{"compound": "In2O3 (Ia-3) with Si on 1.56% of the In sites (4.8×10²⁰ cm⁻³)", "system": "periodic array of neutral dopants, site beside 6 O, at the undoped r2SCAN lattice, site symmetry -3", "method": "r2SCAN", "remark": "not checked against measurements; another form is close in energy, and other methods may prefer it", "spin-orbit-induced change in the band-filling energy EF − Ec of the undoped host at equivalent rigid-band electron doping [eV]": -0.001}